Task: estimate the r²SCAN+SOC result for hole carriers in ZnIr2S4 [#227] (remark: The undoped crystal's own electrons and holes change the coefficient by 10 μV/K or more up to 10¹⁸ per cm³ at 900 K, and the second set's often at heavier doping and lower temperature too. Those values hang on the gap, and on giving electrons and holes the same relaxation time. r2SCAN usually makes a gap too narrow. HSE06 gives these bands a gap of 2.13 eV).
Answer: max. power factor/τ (T = 300 K) 35 ×10¹⁰ W/(m K² s), max. power factor/τ (T = 600 K) 61 ×10¹⁰ W/(m K² s) and max. power factor/τ (T = 900 K) 77 ×10¹⁰ W/(m K² s)

Task: estimate the HSE result for hole carriers in TmVO4 [#141].
Answer: max. power factor/τ (T = 300 K) 13 ×10¹⁰ W/(m K² s), max. power factor/τ (T = 600 K) 37 ×10¹⁰ W/(m K² s) and max. power factor/τ (T = 900 K) 55 ×10¹⁰ W/(m K² s)

Q: What does HSE06+SOC give for hole carriers in zinc-blende ZnPo?
A: The max. power factor/τ (T = 300 K) is 3.6 ×10¹⁰ W/(m K² s), the max. power factor/τ (T = 600 K) is 10 ×10¹⁰ W/(m K² s) and the max. power factor/τ (T = 900 K) is 20 ×10¹⁰ W/(m K² s).

Task: estimate the r²SCAN+SOC result for electrons in PrAuGe [P63mc] (remark: The undoped crystal's own electrons and holes change the coefficient by 10 μV/K or more up to 10²¹ per cm³ at 300 K, up to 10²¹ at 600 K and up to 10²¹ at 900 K, and the second set's often at heavier doping and lower temperature too. Those values hang on the overlap, and on giving electrons and holes the same relaxation time. r2SCAN can close a real gap. In the DFT code and without spin-orbit coupling, HSE06 gives these bands no gap).
Answer: max. power factor/τ (T = 300 K) 1.0 ×10¹⁰ W/(m K² s), max. power factor/τ (T = 600 K) 3.8 ×10¹⁰ W/(m K² s) and max. power factor/τ (T = 900 K) 6.4 ×10¹⁰ W/(m K² s)